Simulation summary

When a hafnium self-interstitial (Hf_i) in m-hafnium(IV) oxide (total spin moment of 1 μB in the +3 charge state and 0 μB in the +2 charge state) is calculated with HSE06 (remark: such values missed their lab check), the emission linewidth at 0 K for electron capture by the +3 charge state is 0.42 eV.

When scission of surface-bound CH2CN into surface-bound CH2 and CN on the Ni/Si termination of NiSi(111) is calculated with harmonic transition-state theory on RPBE//rev-vdW-DF2, the 200 °C forward rate constant, log10(k/s⁻¹) is -7.9, the 300 °C forward rate constant, log10(k/s⁻¹) is -4.2, the 400 °C forward rate constant, log10(k/s⁻¹) is -1.6 and the log10(k_rev/s⁻¹) at 300 °C, per site at unit coverages is -5.5.

When an O atom (bonded to 1 In and 2 Ga at 1.81 to 2.07 Å) in amorphous In-Ga-Zn oxide (In:Ga:Zn = 2:2:1) (defect-free, quenched sample 1) is calculated with r2SCAN with semicore states (remark: such values missed their lab check; a learned potential made the glass), the ¹⁷O quadrupolar coupling constant C_Q is 5.69 MHz.

We ran r2SCAN+rVV10 on the reaction SiH3Cl → SiH3* + Cl* (opening one of the surface's Si-O bonds) on dehydrated amorphous SiO2 with 1.4 free OH groups per nm² and strained, exposed Si atoms (A = 1.45 nm² per cell) (remark: an unconfirmed saddle; one patch of a glass that a learned potential made; the slab has a lower form) and found that its dTS(Si–O) of the bond formed in the reaction is 2.06 Å, its dTS(Cl–Si) of the bond formed in the reaction is 2.25 Å, its dTS(Si–Cl) of the bond cleaved in the reaction is 2.22 Å, its dTS(O–Si) of the bond cleaved in the reaction is 1.84 Å and its lower bound on the imaginary frequency of the transition state is 105 cm^-1.

When an O atom (bonded to 3 Ga; 3.37 Å from the defect) at interstitial H (charge +1; as a hydroxyl; nearest metals Ga at 2.3 Å, Ga at 2.6 Å, Ga at 2.6 Å, Ga at 2.7 Å and Ga at 2.9 Å) in amorphous In-Ga oxide (In:Ga = 1:5) is calculated with HSE06 on r2SCAN geometries (remark: such values missed their lab check; a learned potential made the glass), the ¹⁷O quadrupolar coupling constant C_Q is 4.03 MHz.

We ran PBEsol on a single copper adatom on W(110) whose surface layer is a quarter Al (remark: not checked against measurements; the added element's arrangement is assumed) and found that its hopping diffusion barrier E_hop along the lowest-barrier direction is 0.532 eV.

We ran rev-vdW-DF2 with HSE06 band edges on an interstitial tungsten atom (W_i) in zircon-type ZrSiO4 (using elemental reference phases for the atomic chemical potentials) (remark: a lower state may be missing; not checked against measurements) and found that its E_form (EF at midgap) is 6.31 eV and its favoured charge state with the Fermi energy at the middle of the band gap is 2 e.

We ran r²SCAN on an O atom (bonded to 1 In, 1 Ga and 1 Zn; 3.91 Å from the defect) at an O vacancy (charge +2; the missing O was bonded to 3 In; nearest metals In at 1.9 Å, In at 2.3 Å, In at 2.3 Å, Ga at 3.0 Å and Ga at 3.5 Å) in a-InGaZnO4 (cooling rate 3 K/ps) (remark: not checked against measurements; a learned potential made the glass; without the cell's charged background, about 0.2 eV higher per unit of positive charge; with the core hole its sign may differ) and found that its ΔEB(O 1s, initial state) with respect to the pristine-film O average is -0.58 eV and its initial-state O 1s core-level binding energy shift relative to the same atom in the defect-free structure is -0.02 eV.

When an N atom (bonded to 2 C and Sn; one of 2 alike) of intact adsorbed Sn(NMe2)4 on Mo(110) surface with a 1/2 ML (2×1) oxygen overlayer in threefold sites (surface coverage 0.89 nm⁻²) is calculated with r2SCAN ΔSCF on r2SCAN+rVV10 geometries (remark: not checked against measurements), the ΔEB(N 1s), initial-state part (vs. N bound to 2 C and Sn in gas-phase Sn(NMe2)4, adsorbate-free surface WF added) is 1.01 eV.

When the reaction Cl* + H* → HCl(g) (recombinative desorption) at neighbouring atoms of two dimers in one row (Ge-Cl and Ge-H) on otherwise H-covered Ge(001)-2×1 with its in-plane lattice constant strained by −3.0% (A = 2.41 nm² per surface cell) is calculated with RPBE//r2SCAN+rVV10 (remark: r2SCAN+rVV10 missed its lab check on barriers; a lower path may exist; the saddle may be that of another motion), the activation energy barrier (Ea) is 1.64 eV, the reverse barrier from the adsorbed products is 0.01 eV and the overall energy barrier including desorption (largest rise from any state to a later one) is 1.64 eV.

We ran harmonic transition-state theory on rev-vdW-DF2 on Ir(CH2CHCH2)* → Ir* + CH2CHCH2* on the Ir(111) surface (remark: this method missed its lab check on barriers) and found that its 200 °C forward rate constant, log10(k/s⁻¹) is 1.1, its 300 °C forward rate constant, log10(k/s⁻¹) is 3.0, its 400 °C forward rate constant, log10(k/s⁻¹) is 4.3 and its log10(k_rev/s⁻¹) at 300 °C, per site at unit coverages is 8.3.

When a bromine dopant on a carbon site (BrC) in 3C-carborundum (defect charge +3, conc. 1E20 cm-3, temp. 300 K, relaxation-time approx., w/o free-carrier scattering) is calculated with r2SCAN + T-matrix and Boltzmann transport (remark: this method missed its lab check on dopants that give free carriers; the defect's scattering is probably a little low; may not be converged in the phonon mesh), the vibrational frequency below which modes carry 50% of the phonon heat flux is 1.9 THz and the phonon MFP at 50% thermal conductivity accumulation is 2800 nm.

When the Σ29 (520)[001] symmetric tilt grain boundary in diamond-cubic Si is calculated with PBEsol (remark: not checked against measurements), the separation energy is 2.56 J/m2.

We ran rev-vdW-DF2 on Ru(10-15): BH2OC(CH3)(CHC(CH3)(O))* -> BHOC(CH3)(CHC(CH3)(O))* + H* and found that its d(B–H) at the transition state for the bond being cleaved is 1.91 Å, its magnitude of the imaginary frequency at the transition state in the rigid-slab approximation is 405 cm^-1, its total net Bader charge of the adsorbed species in the TS geometry is -0.84 e and its ZPE correction to Ea,fwd is -0.07 eV.

When F on O's site in amorphous In-Ga-Zn oxide (In:Ga:Zn = 2:1:1) (at an O site originally bonded to Ga at 1.87 Å, In at 2.10 Å, In at 2.25 Å) is calculated with DD-PBE0 (remark: a learned potential made the glass; not checked against measurements; one site in one model), the energy change on filling the oxygen vacancy from ½F2 (charge 0 before and +1 after, Fermi level at the conduction band edge, negative if favourable) is -4.33 eV and the energy change on filling the oxygen vacancy from ½F2 (charge +2 before and +1 after, Fermi level at the conduction band edge, negative if favourable) is -4.77 eV.

When the product complex of the gas-phase abstraction Ni(dmap)2 + OH → Ni(CH3N(CH3)CH2C(CH3)O)(dmap) + H2O (doublet; dmap: 1-dimethylamino-2-propoxide) is calculated with r2SCAN-D4//ωB97X-D3(BJ) (remark: not checked against measurements), the enthalpy minus the summed enthalpies of the isolated reactants, all at 298 K is -178.7 kJ/mol.

When isolated Sb atom on substrate-free 1T-HfSe2 single layer with a cross-layer Se vacancy pair on nearest-neighbour top and bottom sites (saddle-point geometry for through-sheet diffusion) is calculated with r2SCAN+rVV10 (remark: the spin state depends on the k-mesh), the Sb magnetic moment (Hirshfeld) is 0.00 μB and the M_tot is 1 μB.

When the reaction Hf(OiPr)4 → C12H27HfO4* + H* (by C-H scission, with the H going to the surface's N; Hf(OiPr)4 = tetraisopropoxohafnium) on clean (100) surface of TiN (lateral cell area 1.78 nm², under 10 Pa of gas) is calculated with transition-state theory on r2SCAN+rVV10 (remark: this method missed its lab check on sticking probabilities), the log10(A / s⁻¹) for the reaction from the adsorbed state at 250 °C is 12.3 and the log10[k(250 °C)/s⁻¹] for the adsorbed precursor state reacting is 1.1.

We ran PBEsol on h-BN-like AlN with 4.17% B substitution on the cation sublattice, layers constrained to be planar (epitaxial constraint: wurtzite-phase (0001), biaxial strain +1%, single quasirandom configuration, Al46B2N48) (remark: not checked against measurements) and found that its lattice constant a is 3.122 Å and its lattice constant c is 4.422 Å.

We ran r2SCAN+rVV10 on wurtzite GaN with Sb on 4.17% of the cation sites (stress-free, one quasi-random Ga46Sb2N48 cell, single domain) (remark: not checked against measurements) and found that its C11 is 340 GPa, its C12 is 131 GPa, its C13 is 99 GPa, its C33 is 370 GPa and its C44 is 90 GPa.

When the gas-phase reaction TiCp2(NMe2)2 → TiCp2(NMe2) + NMe2 is calculated with r2SCAN-D4//PBE0-D3(BJ) (remark: not checked against measurements), the bond dissociation enthalpy at 298 K is 178.0 kJ/mol.

When the fragmentation pathway [TaF2(OH)]⁺ → TaF(OH) + [F]⁺ (gas phase) is calculated with ωB97M-V//ωB97X-D3(BJ) (remark: not checked against measurements; a ground state's spin is unsure), the reaction energy for dissociation at 0 K is 16.62 eV.

When atomic Mo adsorbed on Si-terminated tetragonal MoSi2(112) is calculated with optB88-vdW//rev-vdW-DF2 (remark: the same calculation in rev-vdW-DF2 missed its lab check), the formation energy relative to Mo(s) is 0.71 eV.

We ran r2SCAN+rVV10 on a single molybdenum adatom on Cu(100) whose surface layer is a quarter Zr (remark: the adatom is metastable, as it's lower once it enters or rearranges the surface; functionals disagree on its spin; the added element's arrangement is assumed) and found that its ΔE for adatom–surface atom exchange is -1.577 eV.